r²SCAN run on VPt5Ni6 [Immm] finished: energy of formation = -0.17 eV/atom